formula  symmetry  system  method  result  observed
orthorhombic caustic soda (NaOH)  #57  -  r²SCAN+rVV10  ρ_calc 2.38 g/cm³; decomposition energy ΔEd (compound minus competing phases) -143 meV atom⁻¹; cohesive energy 3.58 eV per atom  NaOH (Cmcm): density 2.03 g/cm³, cohesive energy 999.75 kJ/mol (298 K)
hexagonal sodium rhenium nitride (NaReN2)  #194  nonmagnetic calculation  DFT-r2SCAN  ρ_calc 9.44 g/cm³; cohesive energy 5.04 eV per atom  -
NaAuS  Fddd  -  DFT-r2SCAN  ρ_calc 6.14 g/cm³; decomposition energy ΔEd (compound minus competing phases) -16 meV atom⁻¹; cohesive energy 3.27 eV per atom  -
Sr16Pb7TiO32  P2/m  -  DFT-r2SCAN  ρ_calc 6.55 g/cm³; cohesive energy 4.96 eV per atom  -
CdI2-type manganese(IV) oxide  -  -  r²SCAN+U+rVV10  ρ_calc 4.60 g/cm³; decomposition energy ΔEd (compound minus competing phases) 74 meV atom⁻¹  MnO2 (pyrolusite (β), P42/mnm): density 5.06 g/cm³ (pure material)
monoclinic MnSb4Se7  #12  -  r²SCAN+rVV10  ρ_calc 5.71 g/cm³; decomposition energy ΔEd (compound minus competing phases) 14 meV atom⁻¹; cohesive energy 3.18 eV per atom  -
cubic Ag2SbF6  #216  nonmagnetic calculation  DFT-r2SCAN  ρ_calc 4.21 g/cm³; cohesive energy 3.39 eV per atom  -
K2RhO2  Immm  -  r²SCAN+rVV10  ρ_calc 4.42 g/cm³; decomposition energy ΔEd (compound minus competing phases) 45 meV atom⁻¹; cohesive energy 3.85 eV per atom; D(EF) 0.27 per eV per atom  -
orthorhombic manganese titanium oxide (MnTi2O4)  #63  -  r²SCAN+U  ρ_calc 4.88 g/cm³; decomposition energy ΔEd (compound minus competing phases) 31 meV atom⁻¹  MnTi2O4 (spinel, Fd-3m): density 4.37 g/cm³ (pycnometry)
orthorhombic zinc cobalt molybdenum chloride (ZnCoMoCl7)  #36  -  DFT-PBE  ρ_calc 2.80 g/cm³; decomposition energy ΔEd (compound minus competing phases) 46 meV atom⁻¹; cohesive energy 3.12 eV per atom  -
cubic trilithium vanadate (Li3VO4)  #215  -  DFT-r2SCAN  ρ_calc 1.71 g/cm³; decomposition energy ΔEd (compound minus competing phases) 250 meV atom⁻¹; cohesive energy 4.90 eV per atom  -
tetragonal rubidium magnesium bromide (RbMgBr3)  #127  -  DFT-r2SCAN  ρ_calc 3.85 g/cm³; decomposition energy ΔEd (compound minus competing phases) 24 meV atom⁻¹; cohesive energy 3.11 eV per atom  -
triclinic iron thorium bromide (FeThBr6)  #2  -  r²SCAN+U  ρ_calc 4.96 g/cm³; decomposition energy ΔEd (compound minus competing phases) 69 meV atom⁻¹  -
ZnGe2P2  P1  -  DFT-r2SCAN  ρ_calc 4.42 g/cm³; decomposition energy ΔEd (compound minus competing phases) 22 meV atom⁻¹; cohesive energy 3.41 eV per atom  -
trigonal dipotassium hexafluororhenate (K2ReF6)  #164  -  DFT-PBE  ρ_calc 4.30 g/cm³; decomposition energy ΔEd (compound minus competing phases) -58 meV atom⁻¹; cohesive energy 4.33 eV per atom  -
VIr2  Immm  -  DFT-PBE  ρ_calc 17.09 g/cm³; decomposition energy ΔEd (compound minus competing phases) 149 meV atom⁻¹; cohesive energy 7.05 eV per atom; D(EF) 0.96 per eV per atom  -
Mg2U2N5  Cmmm  -  DFT-PBE  ρ_calc 7.13 g/cm³; cohesive energy 5.67 eV per atom; D(EF) 0.52 per eV per atom  -
CePt4In  F-43m  -  DFT-r2SCAN  ρ_calc 15.53 g/cm³; cohesive energy 5.72 eV per atom  -
orthorhombic vanadium iron carbide (V2Fe8C)  #65  -  DFT-r2SCAN  ρ_calc 7.30 g/cm³; cohesive energy 4.99 eV per atom; D(EF) 0.512 per eV per atom  -
KCuCr2S4  C2  -  DFT-r2SCAN  ρ_calc 3.87 g/cm³; decomposition energy ΔEd (compound minus competing phases) 49 meV atom⁻¹; cohesive energy 3.93 eV per atom  -
V2Mo3C5  P63/mmc  -  DFT-PBE  ρ_calc 7.62 g/cm³; decomposition energy ΔEd (compound minus competing phases) 34 meV atom⁻¹; cohesive energy 7.15 eV per atom; D(EF) 0.40 per eV per atom  -
monoclinic beryllium gallium oxide (Be2Ga2O5)  #15  -  DFT-r2SCAN  ρ_calc 5.05 g/cm³; decomposition energy ΔEd (compound minus competing phases) 102 meV atom⁻¹; cohesive energy 5.43 eV per atom  -
orthorhombic potassium manganese iron fluoride (KMnFeF7)  #74  -  r²SCAN+U  ρ_calc 3.15 g/cm³  -
monoclinic tungsten manganese boride (WMn3B4)  #8  -  DFT-r2SCAN  ρ_calc 8.93 g/cm³; decomposition energy ΔEd (compound minus competing phases) 38 meV atom⁻¹; cohesive energy 5.72 eV per atom; D(EF) 0.27 per eV per atom  -